Rb₃CuMg₂Cl₉ in C2/m was studied in r2SCAN+rVV10, where its magnetic moment equals 0.0 μB/atom. Fe₂Co₄GaSi in R3̄m was studied in r2SCAN meta-GGA, where its magnetic moment equals 1.4 μB/atom. Within r2SCAN meta-GGA, LiAc2PtO6 in P21/c is found to have a magnetic moment of 0.1 μB/atom. Ta₂Fe₃Co in P6₃/mmc was studied in r2SCAN meta-GGA, where its magnetic moment equals 1.4 μB/atom. CsAgPaTe₃ in P2₁/m was studied in r2SCAN+rVV10, where its magnetic moment equals 0.0 μB/atom. Within r2SCAN meta-GGA, YCoRu₂Ga₄ in R3̄m is found to have a magnetic moment of 0.0 μB/atom. SrCa3V4O12 in Pm was studied in r2SCAN+U, where its magnetic moment equals 0.0 μB/atom. BaAg₂VSe₃S in P1 was studied in r2SCAN+rVV10, where its magnetic moment equals 0.1 μB/atom. Mo₅Mn in Cmmm was studied in r2SCAN meta-GGA, where its magnetic moment equals 0.4 μB/atom. Within r2SCAN meta-GGA, Sr₂AlUS₆ in P2₁/c is found to have a magnetic moment of 0.0 μB/atom. Tl₃CeMn₂Se₆ in C2/m was studied in r2SCAN+rVV10, where its magnetic moment equals 0.8 μB/atom. BaW(PO₄)₂ in C2/m was studied in r2SCAN+U, where its magnetic moment equals 0.0 μB/atom. Within r2SCAN meta-GGA, Ba4Bi3MnO12 in Im-3m is found to have a magnetic moment of 0.0 μB/atom. Within r2SCAN meta-GGA, RaCo₂P₂ in I4/mmm is found to have a magnetic moment of 0.2 μB/atom. Within r2SCAN+U, CoGaTeO6 in C2/c is found to have a magnetic moment of 0.0 μB/atom. FeIr₃ in Pmmn was studied in r2SCAN meta-GGA, where its magnetic moment equals 0.0 μB/atom.